Calculated properties

With r²SCAN+rVV10, we obtain for the etch step F(g) → F (on the site's own Si), with the surface's Ge-Si (the named bond) parted (the first reaction of F• near the Si-Ge back bond of (*Ge)2(*SiF)SiF; Ge in place of two of the site's Si neighbours) on Si(100)-(2×1) passivated with one F per dimer atom (two per dimer) (1.18 nm² supercell) (remark: its electronic state is in doubt) a length of the newly formed Si-F bond in the product of 1.59 angstrom.